Relaxed structures from a DFT study of Cu on Al's site in Al8SbAs7 (F-43m)

They can include metastable forms and reference structures, such as a clean host or a free molecule. Learned potentials proposed many of the starting structures, and made any amorphous part.

A periodic cell (Al31As28CuSb4, charge -2), relaxed in r2SCAN with forces of up to 0.12 eV/Å left:
64
Lattice="0 11.485 0 -11.485 0 0 0 0 11.485" pbc="T T T"
As -8.662 2.824 0.02
As -2.87 2.866 -0.001
Sb -5.746 5.741 0.01
As -8.619 8.616 -0.001
Sb -11.39 0.095 0.088
Al -4.319 1.426 1.427
Al -7.281 4.206 1.448
Al -10.06 7.168 1.427
Al -1.452 10.034 1.43
Al -1.413 4.279 1.47
Al -4.247 7.239 1.488
Al -7.207 10.074 1.47
Cu -9.934 1.553 1.562
As -8.641 0.016 2.835
As -11.47 2.845 2.835
As -2.861 0.004 2.859
As -5.757 2.863 2.866
As -8.624 5.729 2.866
As -2.877 5.742 2.868
As -11.482 8.624 2.858
As -5.745 8.61 2.868
Al -7.268 1.443 4.22
Al -10.043 4.218 4.22
Al -1.485 7.238 4.238
Al -4.248 10.002 4.238
Al -1.405 1.475 4.271
Al -4.323 4.301 4.299
Al -7.185 7.163 4.299
Al -10.011 10.081 4.27
Sb -5.736 0.004 5.748
As 0 0.001 5.72
As -8.622 2.864 5.729
As -2.879 2.87 5.734
As -5.751 5.734 5.739
Sb -11.481 5.75 5.748
As -8.617 8.607 5.734
As -2.873 8.614 5.738
Al -10.06 1.426 7.17
Al -4.244 1.498 7.243
Al -1.494 4.244 7.231
Al -7.19 4.296 7.17
Al -9.987 7.242 7.243
Al -4.316 7.17 7.168
Al -7.243 9.992 7.231
Al -1.427 10.059 7.162
As -5.754 2.863 8.613
As -0.006 2.865 8.615
As -8.623 5.732 8.613
As -2.88 5.742 8.612
As -5.744 8.606 8.611
As -0.008 8.621 8.615
As -8.621 11.481 8.615
As -2.866 11.478 8.614
Al -1.457 1.44 10.033
Al -4.26 4.24 9.998
Al -7.246 7.226 9.997
Al -10.045 10.028 10.033
Al -7.218 1.464 10.081
Al -10.023 4.269 10.081
Al -1.433 7.168 10.053
Al -4.318 10.053 10.053
As -0.007 5.728 11.48
As -2.871 8.615 11.473
As -5.758 11.479 11.48

A periodic cell (Al31As28CuSb4, atomic moments summing to 1.1 μB), relaxed in r2SCAN:
64
Lattice="0 11.485 0 -11.485 0 0 0 0 11.485" pbc="T T T"
As -2.882 2.867 0.006
As -8.619 8.604 0.005
Sb -11.398 0.088 0.105
Al -4.326 1.42 1.43
Al -7.267 4.219 1.444
Al -1.42 4.283 1.431
Al -10.066 7.161 1.431
Al -7.204 10.065 1.431
Cu -9.9 1.586 1.544
Al -4.244 7.242 1.48
Al -1.47 10.016 1.499
As -2.882 0.003 2.872
As -0.013 2.804 2.857
As -5.757 2.867 2.855
As -8.619 5.729 2.855
As -2.876 5.726 2.866
As -11.484 8.604 2.872
As -5.76 8.61 2.866
As -8.682 11.474 2.857
Al -7.274 1.49 4.211
Al -9.997 4.212 4.21
Al -1.504 7.23 4.237
Al -4.256 9.982 4.237
Al -1.444 1.428 4.317
Al -4.329 4.3 4.301
Al -7.186 7.157 4.3
Al -10.058 10.042 4.316
As -8.62 2.866 5.744
As -2.885 2.872 5.736
As -5.748 5.738 5.735
Sb -0.006 5.737 5.736
As -8.614 8.602 5.737
As -2.877 8.609 5.748
Sb -5.748 11.48 5.736
As -0.01 11.476 5.743
Al -10.064 1.423 7.167
Al -4.25 1.505 7.242
Al -1.504 4.245 7.232
Al -7.177 4.309 7.167
Al -9.981 7.236 7.241
Al -4.318 7.168 7.17
Al -7.241 9.983 7.233
Al -1.435 10.051 7.174
As -8.608 0.011 8.604
As -11.475 2.878 8.603
As -5.748 2.874 8.607
As -8.612 5.738 8.607
As -2.871 5.754 8.613
As -5.733 8.615 8.613
As -0.007 8.629 8.632
As -2.857 11.479 8.633
Al -1.463 1.514 10.008
Al -4.253 4.252 9.981
Al -7.234 7.232 9.982
Al -9.973 10.023 10.008
Al -7.188 1.457 10.056
Al -10.029 4.298 10.056
Al -1.431 7.17 10.063
Al -4.316 10.056 10.063
As -5.759 0 11.481
As -8.649 2.837 11.464
Sb -5.741 5.744 11.483
As -0.001 5.727 11.481
As -2.854 8.633 11.482

A periodic cell (Al31As28CuSb4, charge +2), relaxed in r2SCAN:
64
Lattice="0 11.485 0 -11.485 0 0 0 0 11.485" pbc="T T T"
As -2.893 2.875 0.01
As -8.611 8.595 0.009
Sb -11.374 0.11 0.135
Al -4.33 1.414 1.425
Al -7.267 4.22 1.442
Al -1.431 4.306 1.402
Al -10.071 7.159 1.425
Al -7.181 10.055 1.403
Al -4.231 7.256 1.46
Al -1.47 10.018 1.537
Cu -9.876 1.61 1.563
As -0.046 2.785 2.844
As -5.752 2.87 2.842
As -8.617 5.735 2.843
As -8.704 11.441 2.843
As -2.889 0.011 2.876
As -2.884 5.725 2.865
As -11.478 8.597 2.875
As -5.761 8.604 2.865
Al -7.287 1.522 4.173
Al -9.964 4.2 4.175
Al -1.516 7.236 4.216
Al -4.25 9.973 4.216
Al -1.46 1.408 4.336
Al -4.336 4.306 4.299
Al -7.183 7.154 4.297
Al -10.079 10.024 4.334
As -8.622 2.864 5.748
As -2.89 2.875 5.729
As -5.746 5.744 5.73
Sb -0.018 5.728 5.726
As -8.611 8.599 5.73
Sb -5.759 11.47 5.726
As -0.011 11.474 5.745
As -2.875 8.613 5.756
Al -10.071 1.417 7.158
Al -4.251 1.522 7.235
Al -1.514 4.243 7.229
Al -7.166 4.319 7.156
Al -9.965 7.237 7.234
Al -4.318 7.169 7.162
Al -7.244 9.974 7.23
Al -1.43 10.058 7.172
As -8.598 0.028 8.592
As -11.46 2.891 8.593
As -5.75 2.881 8.602
As -8.606 5.737 8.6
As -2.861 5.768 8.608
As -5.719 8.625 8.608
As -0.009 8.638 8.639
As -2.848 11.48 8.641
Al -7.172 1.457 10.046
Al -1.466 1.569 9.985
Al -10.03 4.316 10.045
Al -4.247 4.264 9.952
Al -7.224 7.239 9.951
Al -9.919 10.019 9.982
Al -1.426 7.175 10.067
Al -4.312 10.062 10.066
As -5.756 0.005 11.475
As -8.664 2.824 11.453
As -11.48 5.733 11.475
Sb -5.741 5.746 11.48
As -2.832 8.657 11.479

A periodic cell (Al31As28CuSb4, charge -1, atomic moments summing to 0.6 μB), relaxed in r2SCAN:
64
Lattice="0 11.485 0 -11.485 0 0 0 0 11.485" pbc="T T T"
As -2.886 2.882 0.004
Sb -5.747 5.739 0.002
As -8.605 8.6 0.004
Sb -11.396 0.09 0.094
Al -4.324 1.424 1.426
Al -7.28 4.206 1.44
Al -10.062 7.162 1.426
Al -1.437 4.304 1.457
Al -4.247 7.24 1.488
Al -7.182 10.049 1.457
Al -1.463 10.023 1.491
Cu -9.916 1.57 1.591
As -0.034 2.826 2.814
As -8.66 11.453 2.814
As -2.879 0.005 2.872
As -5.763 2.861 2.856
As -8.625 5.723 2.856
As -2.885 5.745 2.875
As -11.481 8.607 2.872
As -5.741 8.601 2.875
Al -7.279 1.452 4.201
Al -10.034 4.207 4.201
Al -1.43 1.458 4.291
Al -4.331 4.299 4.298
Al -7.187 7.155 4.298
Al -1.497 7.235 4.25
Al -4.251 9.989 4.25
Al -10.029 10.057 4.291
Sb -5.747 0.002 5.738
As -8.629 2.857 5.718
As -2.885 2.873 5.737
As -5.751 5.735 5.737
Sb 0.001 5.739 5.738
As -8.613 8.602 5.737
As -0.003 11.483 5.723
As -2.868 8.618 5.756
Al -10.063 1.423 7.163
Al -4.247 1.5 7.243
Al -7.19 4.296 7.157
Al -1.501 4.25 7.23
Al -9.986 7.24 7.243
Al -4.316 7.17 7.169
Al -7.236 9.985 7.23
Al -1.421 10.065 7.175
As -8.607 0.007 8.603
As -2.849 0.005 8.635
As -11.479 2.879 8.603
As -5.755 2.869 8.604
As -8.617 5.731 8.605
As -2.873 5.754 8.613
As -11.482 8.637 8.635
As -5.732 8.613 8.613
Al -1.456 1.513 10.034
Al -4.261 4.251 9.984
Al -7.235 7.224 9.984
Al -9.974 10.03 10.034
Al -7.198 1.458 10.069
Al -10.028 4.288 10.069
Al -1.427 7.176 10.059
Al -4.31 10.059 10.059
As -8.671 2.815 11.477
As -0.008 5.731 11.48
As -2.856 8.63 11.482
As -5.756 11.478 11.48

A periodic cell (Al31As28CuSb4, charge +1, atomic moments summing to 0.6 μB), relaxed in r2SCAN:
64
Lattice="0 11.485 0 -11.485 0 0 0 0 11.485" pbc="T T T"
As -2.902 2.875 0.004
As -8.612 8.585 0.004
Sb -11.389 0.099 0.114
Al -4.333 1.411 1.424
Al -7.276 4.211 1.438
Al -1.448 4.302 1.419
Al -10.077 7.155 1.423
Al -7.184 10.04 1.418
Al -4.245 7.242 1.472
Al -1.476 10.012 1.53
Cu -9.891 1.596 1.573
As -0.058 2.782 2.824
As -5.765 2.858 2.841
As -8.63 5.721 2.841
As -8.704 11.428 2.824
As -2.892 5.727 2.869
As -5.761 8.595 2.869
As -0.005 8.59 2.876
As -2.898 11.483 2.876
Al -7.293 1.496 4.184
Al -9.991 4.194 4.184
Al -1.52 7.228 4.237
Al -4.259 9.968 4.237
Al -1.465 1.414 4.322
Al -4.343 4.297 4.296
Al -7.191 7.143 4.295
Al -10.074 10.023 4.322
As -8.635 2.852 5.733
As -2.896 2.87 5.731
As -5.754 5.734 5.732
Sb -0.019 5.721 5.722
As -8.618 8.591 5.731
Sb -5.767 11.469 5.722
As -0.016 11.472 5.735
As -2.878 8.61 5.76
Al -10.075 1.412 7.16
Al -4.256 1.509 7.236
Al -1.516 4.242 7.229
Al -7.183 4.304 7.153
Al -9.978 7.231 7.237
Al -4.323 7.164 7.166
Al -7.246 9.972 7.229
Al -1.431 10.057 7.176
As -8.605 0.014 8.593
As -11.473 2.882 8.592
As -5.758 2.871 8.598
As -8.616 5.729 8.597
As -2.871 5.758 8.61
As -5.73 8.616 8.609
As -0.008 8.636 8.641
As -2.852 11.479 8.641
Al -7.184 1.45 10.049
Al -1.467 1.559 10.009
Al -10.038 4.304 10.048
Al -4.262 4.257 9.965
Al -7.23 7.225 9.965
Al -9.927 10.02 10.009
Al -1.431 7.17 10.065
Al -4.318 10.056 10.065
As -8.676 2.812 11.452
Sb -5.747 5.739 11.477
As -0.007 5.724 11.477
As -2.845 8.642 11.48
As -5.763 11.48 11.476

A periodic cell (Al31As28CuSb4, charge -2), relaxed in r2SCAN:
64
Lattice="0 11.485 0 -11.485 0 0 0 0 11.485" pbc="T T T"
As -2.869 2.872 0.002
As -8.612 8.615 0.001
Al -4.305 1.432 1.428
Al -1.434 4.319 1.43
Al -10.051 7.18 1.428
Al -7.166 10.05 1.43
Al -9.99 1.495 1.486
Al -7.224 4.259 1.483
Al -4.25 7.233 1.488
Al -1.5 9.984 1.492
As -2.878 0.004 2.871
As -5.732 2.872 2.862
As -0.005 2.87 2.867
As -2.87 5.74 2.877
As -8.611 5.752 2.861
As -11.481 8.605 2.871
As -5.743 8.615 2.876
As -8.615 11.48 2.867
Al -7.23 1.494 4.246
Al -9.99 4.254 4.246
Al -1.439 1.43 4.316
Al -4.353 4.343 4.339
Al -7.142 7.131 4.338
Al -1.526 7.274 4.284
Al -10.053 10.045 4.315
Al -4.209 9.959 4.284
As -11.484 -0.001 5.744
As -8.61 2.874 5.742
As -2.868 2.884 5.736
Sb -0.005 5.74 5.738
As -8.599 8.617 5.736
Sb -5.744 11.479 5.738
As -5.698 5.787 5.771
As -2.918 8.566 5.787
Al -7.133 4.351 7.121
Al -1.468 10.016 7.125
Al -10.05 1.433 7.163
Al -4.248 1.494 7.229
Al -9.99 7.236 7.229
Cu -4.305 7.175 7.17
Al -1.515 4.278 7.276
Al -7.205 9.968 7.276
As -8.612 0.014 8.606
As -11.469 2.871 8.606
As -5.735 2.891 8.605
As -8.594 5.748 8.605
As -2.901 5.789 8.564
As -5.694 8.582 8.565
As -0.011 8.612 8.608
As -2.872 11.473 8.608
Al -7.161 1.443 10.038
Al -1.495 1.491 9.981
Al -10.042 4.322 10.039
Al -4.195 4.287 9.954
Al -1.462 7.127 10.019
Al -7.197 7.289 9.954
Al -9.993 9.989 9.981
Al -4.357 10.022 10.019
As -5.739 0.008 11.481
As -8.608 2.876 11.473
As -11.475 5.747 11.482
Sb -5.739 5.746 11.462
As -2.871 8.613 11.467
Sb -0.001 11.484 11.482

A periodic cell (Al31As28CuSb4, atomic moments summing to 1.2 μB), relaxed in r2SCAN:
64
Lattice="0 11.485 0 -11.485 0 0 0 0 11.485" pbc="T T T"
As -2.866 2.871 0.003
As -8.612 8.619 0.003
Al -4.299 1.43 1.429
Al -1.432 4.321 1.429
Al -10.054 7.185 1.429
Al -7.163 10.052 1.429
Al -9.982 1.503 1.487
Al -7.231 4.253 1.491
Al -4.249 7.234 1.486
Al -1.49 9.994 1.488
As -2.866 0.008 2.864
As -5.732 2.88 2.872
As -0.005 2.873 2.865
As -2.868 5.748 2.873
As -8.604 5.752 2.873
As -11.476 8.617 2.863
As -5.736 8.616 2.873
As -8.611 11.479 2.865
Al -7.229 1.498 4.24
Al -9.985 4.254 4.241
Al -1.429 1.429 4.308
Al -4.311 4.342 4.336
Al -7.142 7.172 4.336
Al -1.508 7.274 4.256
Al -4.21 9.976 4.256
Al -10.055 10.055 4.308
As -11.483 0.001 5.736
As -8.608 2.876 5.745
As -2.872 2.868 5.731
Sb -0.006 5.748 5.739
As -8.616 8.612 5.731
Sb -5.736 11.478 5.739
As -5.711 5.772 5.796
As -2.911 8.573 5.787
Al -1.448 10.036 7.134
Al -10.053 1.431 7.155
Al -4.25 1.497 7.235
Al -7.154 4.33 7.165
Al -1.518 4.271 7.231
Al -9.988 7.234 7.234
Cu -4.287 7.197 7.163
Al -7.213 9.966 7.231
As -8.605 0.004 8.606
As -11.48 2.879 8.606
As -5.746 2.871 8.611
As -8.613 5.738 8.611
As -2.926 5.767 8.582
As -5.717 8.558 8.582
As -0.011 8.616 8.602
As -2.868 11.473 8.602
Al -7.166 1.432 10.047
Al -1.493 1.498 9.977
Al -10.052 4.318 10.047
Al -4.237 4.259 9.976
Al -7.225 7.247 9.976
Al -1.455 7.169 10.024
Al -9.986 9.991 9.977
Al -4.315 10.029 10.024
Sb -11.481 0.002 11.479
As -8.61 2.874 11.473
Sb -5.744 5.74 11.481
As -0.003 5.747 11.476
As -2.87 8.614 11.473
As -5.737 11.481 11.475

A periodic cell (Al31As28CuSb4, charge +2), relaxed in r2SCAN:
64
Lattice="0 11.485 0 -11.485 0 0 0 0 11.485" pbc="T T T"
As -2.863 2.869 0.016
Sb -5.744 5.739 0.007
As -8.609 8.617 0.016
Al -4.293 1.423 1.434
Al -1.422 4.327 1.429
Al -10.055 7.187 1.435
Al -7.151 10.056 1.43
Al -9.957 1.522 1.498
Al -7.229 4.251 1.503
Al -4.233 7.244 1.49
Al -1.484 9.996 1.495
As -2.856 0.012 2.867
As -5.723 2.88 2.876
As -0.01 2.873 2.876
As -2.869 5.741 2.88
As -8.598 5.757 2.877
As -11.469 8.623 2.867
As -5.736 8.61 2.88
As -8.606 11.469 2.876
Al -7.222 1.514 4.233
Al -9.965 4.257 4.232
Al -1.511 7.292 4.238
Al -4.185 9.968 4.237
Al -1.42 1.424 4.317
Al -4.306 4.345 4.344
Al -7.133 7.175 4.345
Al -10.056 10.058 4.317
As -2.873 2.864 5.729
As -8.615 8.606 5.73
As -11.481 11.483 5.741
As -8.606 2.874 5.76
As -5.71 5.769 5.809
Sb -0.017 5.752 5.752
As -2.929 8.55 5.831
Sb -5.727 11.461 5.751
Al -1.434 10.045 7.142
Al -10.055 1.425 7.155
Al -4.236 1.513 7.246
Al -7.147 4.33 7.178
Al -1.526 4.267 7.23
Al -9.964 7.242 7.248
Cu -4.293 7.186 7.186
Al -7.211 9.953 7.231
As -8.595 0.006 8.61
As -11.474 2.885 8.61
As -5.75 2.865 8.62
As -8.614 5.726 8.619
As -2.937 5.77 8.595
As -5.707 8.544 8.596
As -0.015 8.611 8.608
As -2.868 11.465 8.607
Al -1.491 1.518 9.968
Al -4.234 4.25 9.979
Al -7.23 7.247 9.977
Al -1.445 7.175 10.037
Al -9.962 9.989 9.968
Al -4.302 10.035 10.04
Al -7.159 1.427 10.059
Al -10.053 4.321 10.06
Sb -11.477 0.003 11.48
As -8.604 2.875 11.475
As 0 5.746 11.482
As -2.864 8.614 11.476
As -5.735 11.479 11.481

A periodic cell (Al31As28CuSb4, charge +2, atomic moments summing to 1.1 μB), relaxed in r2SCAN:
64
Lattice="0 11.485 0 -11.485 0 0 0 0 11.485" pbc="T T T"
As -2.856 2.856 0.016
As -8.627 8.629 0.016
Al -4.305 1.425 1.43
Al -1.415 4.312 1.42
Al -10.059 7.179 1.429
Al -7.171 10.069 1.42
Al -9.973 1.511 1.489
Al -7.245 4.239 1.502
Al -4.214 7.27 1.487
Al -1.487 9.997 1.483
As -2.858 0.015 2.855
As -5.727 2.886 2.877
As -0.005 2.873 2.876
As -2.871 5.728 2.866
As -8.598 5.757 2.877
As -11.469 8.625 2.855
As -5.756 8.613 2.866
As -8.611 11.479 2.876
Al -7.233 1.514 4.226
Al -9.969 4.251 4.226
Al -1.511 7.298 4.219
Al -4.186 9.973 4.219
Al -1.423 1.424 4.307
Al -4.307 4.335 4.34
Al -7.149 7.176 4.34
Al -10.061 10.061 4.307
As -2.874 2.861 5.723
Sb -0.019 5.746 5.743
As -8.623 8.61 5.723
Sb -5.738 11.465 5.743
As -0.001 11.483 5.736
As -8.603 2.88 5.765
As -5.708 5.776 5.805
As -2.924 8.559 5.801
Al -10.057 1.427 7.149
Al -1.442 10.042 7.132
Al -4.229 1.506 7.242
Al -7.15 4.333 7.183
Al -1.531 4.258 7.221
Cu -4.281 7.203 7.186
Al -9.977 7.254 7.242
Al -7.226 9.953 7.221
As -8.603 0.003 8.604
As -11.48 2.88 8.604
As -5.756 2.863 8.623
As -8.621 5.727 8.623
As -2.93 5.76 8.591
As -5.724 8.554 8.591
As -0.02 8.614 8.602
As -2.87 11.464 8.603
Al -1.494 1.5 9.957
Al -4.209 4.238 9.978
Al -1.45 7.167 10.027
Al -7.246 7.275 9.978
Al -9.984 9.99 9.957
Al -4.317 10.034 10.027
Al -7.172 1.421 10.056
Al -10.063 4.312 10.056
Sb -11.477 0.007 11.48
As -8.611 2.873 11.47
Sb -5.755 5.729 11.48
As -0.002 5.745 11.478
As -2.863 8.62 11.461
As -5.739 11.482 11.478

A periodic cell (Al31As28CuSb4, charge -1, atomic moments summing to 0.6 μB), relaxed in r2SCAN:
64
Lattice="0 11.485 0 -11.485 0 0 0 0 11.485" pbc="T T T"
As -2.865 2.873 0.002
Sb -5.746 5.738 0.001
As -8.61 8.618 0.001
As -2.862 8.621 0.002
Al -4.304 1.431 1.428
Al -1.433 4.32 1.43
Al -10.052 7.18 1.427
Al -7.164 10.051 1.43
Al -9.987 1.497 1.485
Al -7.238 4.246 1.486
Al -4.249 7.235 1.49
Al -1.486 9.998 1.496
As -2.87 0.009 2.87
As -5.738 2.868 2.861
As -0.005 2.871 2.866
As -8.616 5.746 2.861
As -2.871 5.742 2.875
As -11.475 8.614 2.869
As -5.742 8.613 2.874
As -8.613 11.479 2.866
Al -7.233 1.49 4.242
Al -9.993 4.25 4.243
Al -1.436 1.436 4.314
Al -4.352 4.339 4.322
Al -7.145 7.132 4.322
Al -1.521 7.274 4.264
Al -10.049 10.049 4.314
Al -4.21 9.962 4.264
As -11.484 0.001 5.74
As -8.612 2.872 5.744
As -2.882 2.883 5.73
Sb -0.005 5.75 5.734
As -8.602 8.602 5.729
Sb -5.734 11.479 5.734
As -5.707 5.777 5.77
As -2.911 8.573 5.796
Al -7.143 4.342 7.129
Al -1.455 10.028 7.135
Al -10.052 1.432 7.155
Al -4.25 1.494 7.233
Al -1.54 4.297 7.233
Al -9.99 7.234 7.233
Cu -4.308 7.175 7.157
Al -7.187 9.944 7.233
As -5.741 2.884 8.603
As -0.004 2.89 8.598
As -8.6 5.742 8.604
As -2.918 5.803 8.611
As -5.681 8.565 8.61
As -0.003 8.619 8.608
As -8.594 11.479 8.597
As -2.865 11.48 8.607
Al -7.161 1.435 10.038
Al -1.492 1.497 9.979
Al -10.049 4.323 10.038
Al -4.23 4.271 9.976
Al -1.448 7.165 10.039
Al -7.213 7.253 9.975
Al -9.987 9.993 9.979
Al -4.318 10.036 10.039
Sb -11.48 0.005 11.48
As -5.737 0.003 11.479
As -8.613 2.871 11.464
As -11.48 5.747 11.48

A periodic cell (Al31As28CuSb4, charge +1, atomic moments summing to 0.6 μB), relaxed in r2SCAN:
64
Lattice="0 11.485 0 -11.485 0 0 0 0 11.485" pbc="T T T"
As -2.863 2.87 0.008
Sb -5.744 5.741 0.005
As -8.614 8.621 0.008
Al -4.3 1.427 1.429
Al -1.428 4.323 1.425
Al -10.057 7.184 1.429
Al -7.161 10.056 1.425
Al -9.974 1.509 1.485
Al -7.237 4.247 1.491
Al -4.245 7.239 1.481
Al -1.487 9.997 1.488
As -2.862 0.012 2.863
As -5.73 2.881 2.871
As -0.009 2.873 2.87
As -2.871 5.743 2.873
As -8.603 5.753 2.871
As -11.472 8.622 2.863
As -5.741 8.612 2.873
As -8.611 11.475 2.87
Al -7.229 1.502 4.226
Al -9.982 4.255 4.225
Al -1.518 7.283 4.232
Al -4.201 9.965 4.231
Al -1.428 1.428 4.31
Al -4.316 4.342 4.333
Al -7.142 7.168 4.333
Al -10.056 10.056 4.31
As 0 0 5.738
As -2.879 2.867 5.728
Sb -0.014 5.756 5.747
As -8.617 8.605 5.727
Sb -5.728 11.469 5.747
As -8.608 2.876 5.751
As -5.71 5.774 5.797
As -2.923 8.561 5.817
Al -10.056 1.428 7.149
Al -1.444 10.04 7.14
Al -4.247 1.501 7.237
Al -7.151 4.333 7.164
Al -1.535 4.274 7.219
Al -9.982 7.237 7.237
Cu -4.294 7.189 7.177
Al -7.21 9.949 7.219
As -8.597 0.001 8.604
As -11.483 2.887 8.604
As -5.749 2.87 8.61
As -8.614 5.735 8.611
As -2.931 5.775 8.601
As -5.709 8.553 8.601
As -0.012 8.615 8.606
As -2.869 11.472 8.606
Al -7.163 1.431 10.047
Al -1.495 1.505 9.963
Al -10.053 4.321 10.047
Al -4.242 4.252 9.972
Al -7.232 7.242 9.972
Al -1.45 7.176 10.034
Al -9.979 9.989 9.963
Al -4.308 10.034 10.034
Sb -11.476 0.009 11.481
As -8.611 2.873 11.469
As -0.001 5.746 11.477
As -2.865 8.619 11.478
As -5.738 11.483 11.476

A periodic cell (Al31As28CuSb4, charge +1, atomic moments summing to 1.7 μB), relaxed in r2SCAN:
64
Lattice="0 11.485 0 -11.485 0 0 0 0 11.485" pbc="T T T"
As -2.861 2.861 0.008
As -8.623 8.623 0.008
Al -4.303 1.431 1.428
Al -1.421 4.313 1.421
Al -10.053 7.18 1.428
Al -7.171 10.063 1.421
Al -9.98 1.504 1.491
Al -7.241 4.243 1.499
Al -4.22 7.264 1.494
Al -1.487 9.997 1.487
As -2.864 0.013 2.857
As -5.729 2.885 2.877
As -0.004 2.874 2.869
As -2.865 5.732 2.871
As -8.599 5.755 2.877
As -11.47 8.62 2.857
As -5.751 8.619 2.871
As -8.611 11.48 2.869
Al -7.232 1.509 4.239
Al -9.975 4.252 4.239
Al -1.501 7.294 4.247
Al -4.19 9.983 4.247
Al -1.423 1.425 4.306
Al -4.307 4.335 4.345
Al -7.149 7.177 4.345
Al -10.059 10.061 4.306
As -11.483 0.001 5.737
As -2.867 2.862 5.728
Sb -0.012 5.738 5.733
As -8.622 8.617 5.727
Sb -5.747 11.472 5.733
As -8.608 2.875 5.753
As -5.714 5.769 5.808
As -2.911 8.573 5.783
Al -1.444 10.04 7.131
Al -10.054 1.43 7.155
Al -4.232 1.502 7.241
Al -7.16 4.323 7.176
Al -1.513 4.256 7.232
Cu -4.282 7.202 7.172
Al -9.981 7.252 7.241
Al -7.228 9.971 7.232
As -8.611 0.006 8.606
As -11.478 2.873 8.606
As -5.755 2.864 8.62
As -8.62 5.729 8.62
As -2.922 5.751 8.574
As -5.733 8.562 8.574
As -0.017 8.616 8.601
As -2.868 11.467 8.601
Al -1.49 1.497 9.975
Al -4.21 4.247 9.978
Al -1.455 7.163 10.019
Al -7.238 7.274 9.977
Al -9.987 9.994 9.975
Al -4.321 10.029 10.018
Al -7.174 1.422 10.055
Al -10.062 4.31 10.055
Sb -11.482 0.002 11.476
As -8.613 2.871 11.472
Sb -5.756 5.729 11.468
As -0.004 5.748 11.474
As -2.865 8.619 11.461
As -5.736 11.48 11.474

A periodic cell (Al63As56CuSb8, atomic moments summing to 1.1 μB), relaxed in r2SCAN:
128
Lattice="-11.485 0 11.485 0 11.485 11.485 -11.485 11.485 0" pbc="T T T"
As -8.605 8.614 0.016
As -8.653 11.463 2.848
As -2.871 0.01 2.872
As -5.732 2.877 2.87
As -8.605 5.752 2.873
As -11.466 8.61 2.886
As -5.741 8.614 2.877
Al -4.303 4.32 4.306
Al -7.163 7.179 4.316
Al -10.015 10.055 4.311
Al -12.892 12.917 4.292
Sb -5.742 0.005 5.742
As -8.609 2.877 5.744
As -2.863 2.874 5.732
Sb -11.481 5.748 5.743
As -5.731 5.743 5.746
As -14.357 8.612 5.75
As -8.599 8.61 5.746
As -11.475 11.48 5.736
As -8.618 14.342 5.732
Al -7.171 4.321 7.172
Al -9.983 7.249 7.232
Al -4.302 7.185 7.169
Al -7.224 9.993 7.234
Al -12.912 10.06 7.168
Al -10.054 12.914 7.17
Al -15.724 12.972 7.237
Al -12.973 15.731 7.235
As -8.614 0.015 8.606
As -11.48 2.887 8.599
As -5.743 2.876 8.61
As -14.356 5.75 8.612
As -8.609 5.755 8.6
As -2.863 5.757 8.612
As -17.223 8.616 8.614
As -11.491 8.617 8.609
As -5.719 8.622 8.619
As -14.354 11.476 8.618
As -8.609 11.488 8.611
As -11.477 14.358 8.614
As -5.75 14.356 8.609
As -8.61 17.219 8.609
Al -10.051 4.334 10.033
Al -7.232 7.245 9.983
Al -9.988 9.991 9.985
Al -12.978 12.981 9.99
Al -15.725 15.733 9.987
Al -12.921 7.185 10.051
Al -15.808 10.063 10.061
Al -4.291 10.067 10.052
Al -18.675 12.927 10.064
Al -7.172 12.918 10.051
Al -10.052 15.8 10.053
Al -12.906 18.669 10.054
As -8.682 2.869 11.45
As -14.358 2.88 11.486
Sb -17.223 5.749 11.482
Sb -5.742 5.744 11.481
As -11.492 5.753 11.473
As -14.363 8.62 11.48
As -8.61 8.617 11.487
As -17.244 11.487 11.494
Sb -11.48 11.487 11.483
As -5.736 11.486 11.479
As -14.352 14.358 11.49
As -8.61 14.361 11.478
As -11.483 17.232 11.483
As -14.321 20.128 11.487
Sb -22.867 11.614 11.582
Al -12.912 4.315 12.913
Al -10.058 7.174 12.905
Al -7.17 10.059 12.911
Al -15.803 12.918 12.911
Al -4.308 12.924 12.911
Al -12.914 15.801 12.915
Al -10.05 18.66 12.92
Al -15.733 7.244 12.982
Al -12.98 9.994 12.976
Al -18.672 10.063 12.952
Al -9.987 12.984 12.978
Al -18.762 15.698 12.964
Al -7.232 15.739 12.977
Al -15.721 18.733 12.985
Al -12.926 21.509 13.004
Cu -21.348 13.041 13.054
As -11.491 2.849 14.289
As -8.617 5.75 14.347
As -17.244 14.341 14.345
As -14.355 5.744 14.351
As -11.477 8.617 14.35
As -5.748 8.616 14.356
As -14.357 11.493 14.351
As -8.611 11.481 14.354
As -11.487 14.36 14.354
As -14.36 17.217 14.357
Al -12.978 7.24 15.725
Al -15.731 9.994 15.733
Al -18.753 12.933 15.702
Al -7.234 12.986 15.728
Al -21.474 15.69 15.688
Al -9.987 15.739 15.73
Al -12.982 18.72 15.732
Al -15.731 21.472 15.734
Al -10.054 10.059 15.792
Al -12.916 12.919 15.79
Al -15.815 15.785 15.783
Al -18.657 18.653 15.792
Sb -11.48 5.737 17.214
As -14.343 8.622 17.234
As -8.612 8.616 17.215
Sb -17.22 11.493 17.227
As -11.485 11.488 17.225
As -14.361 14.356 17.211
As -17.229 17.224 17.224
Al -18.665 15.786 18.644
Al -12.911 10.066 18.666
Al -10.056 12.928 18.652
Al -15.723 12.979 18.726
Al -12.987 15.735 18.71
Al -21.465 18.728 18.724
Al -15.799 18.657 18.657
Al -18.721 21.472 18.72
As -11.477 8.642 20.12
As -14.328 11.497 20.117
Al -12.938 12.994 21.502
Al -15.735 15.733 21.468
Al -18.724 18.723 21.472
Al -21.453 21.509 21.515
